With r2SCAN meta-GGA, we obtain for FeHC5O4 in C2/m a permittivity at 633 nm (ε1) of 4.1 and a permittivity at 633 nm (ε2) of 0.46.
Calculations on CuAu3 in I4/mmm with r2SCAN meta-GGA yield a permittivity at 633 nm (ε1) of -8.9 and a permittivity at 633 nm (ε2) of 6.4.
Calculations on Sc2Pd9Sn intermetallic in No. 123 with r2SCAN meta-GGA yield a permittivity at 633 nm (ε1) of 9.2 and a permittivity at 633 nm (ε2) of 26.
Calculations on TaCo5 intermetallic in No. 65 with r2SCAN meta-GGA yield a permittivity at 633 nm (ε1) of 6.5 and a permittivity at 633 nm (ε2) of 33.
Calculations on MgHf2Ga9 in P4/mmm with r2SCAN meta-GGA yield a permittivity at 633 nm (ε1) of -14 and a permittivity at 633 nm (ε2) of 30.
With r2SCAN+rVV10, we obtain for Ba2InGaN (barium indium gallium nitride) in No. 11 a permittivity at 633 nm (ε1) of 4.2 and a permittivity at 633 nm (ε2) of 6.6.
With r2SCAN meta-GGA, we obtain for Ca2Cu4Zn3Ga intermetallic in No. 115 a permittivity at 633 nm (ε1) of -20 and a permittivity at 633 nm (ε2) of 10.
Calculations on Sr2Pt3Al4Si (strontium platinum aluminum silicide) in No. 115 with r2SCAN meta-GGA yield a permittivity at 633 nm (ε1) of -11 and a permittivity at 633 nm (ε2) of 21.
Calculations on Ce4O4S3 in No. 55 with r2SCAN meta-GGA yield a permittivity at 633 nm (ε1) of 10 and a permittivity at 633 nm (ε2) of 1.8.
Calculations on Ba2Mg3Zn4 intermetallic in No. 64 with r2SCAN meta-GGA yield a permittivity at 633 nm (ε1) of -12 and a permittivity at 633 nm (ε2) of 13.
With r2SCAN meta-GGA, we obtain for Ta2ZnC (tantalum zinc carbide) in No. 194 a permittivity at 633 nm (ε1) of 4.2 and a permittivity at 633 nm (ε2) of 22.
With r2SCAN meta-GGA, we obtain for Mg2IrGe (magnesium iridium germanide) in No. 194 a permittivity at 633 nm (ε1) of 1.5 and a permittivity at 633 nm (ε2) of 14.
Calculations on ordered Zr0.5Ti2.5Mn2 in No. 123 with r2SCAN meta-GGA yield a permittivity at 633 nm (ε1) of 1.9 and a permittivity at 633 nm (ε2) of 21.
With r2SCAN meta-GGA, we obtain for BaPdAg2In4 intermetallic in No. 166 a permittivity at 633 nm (ε1) of -3.9 and a permittivity at 633 nm (ε2) of 21.
Calculations on YPdAu2 in Fmmm with r2SCAN meta-GGA yield a permittivity at 633 nm (ε1) of -3.9 and a permittivity at 633 nm (ε2) of 15.
Calculations on Zr3Ga3Al intermetallic in No. 12 with r2SCAN meta-GGA yield a permittivity at 633 nm (ε1) of 3.9 and a permittivity at 633 nm (ε2) of 18.